DFT results

Compound  Space group  System  Method  Remark  Result
CaSnC2O6  R-3  -1.5% biaxial strain in the (0001) plane  r2SCAN  -  hole mass (harmonic mean over directions) 2.713 m_e; energy relative to the unstrained cell 2.003 meV/atom; mean in-plane stress, positive in tension -1.502 GPa
C18H14N2S4  P21/c  -0.5% biaxial strain in the (100) plane  rVV10  doubtful  hole mass (harmonic mean over directions) 3.819 m_e
CI3F  Pnma  at 1.5 GPa  rVV10  doubtful  hole mass (harmonic mean over directions) 0.922 m_e
InGaTa2O8  Cm  -  N12  -  hole mass (harmonic mean over directions) 3.149 m_e
MgAl2O4 spinel  -  ε_biax = -1.5% in the (110) plane  r2SCAN  doubtful: two programs disagree under PBEsol  hole mass (harmonic mean over directions) 1.871 m_e
AlBN2  P-4m2  -  WC  doubtful  hole mass (harmonic mean over directions) 0.911 m_e
BaSr2Mg3O6  C2  +1.5% shear strain between [100] and [010]  r²SCAN+D3(BJ)-ATM+SOC  -  hole mass (harmonic mean over directions) 2.908 m_e
TlGaF6  R-3  -  HSE06  doubtful  hole mass (harmonic mean over directions) 2.067 m_e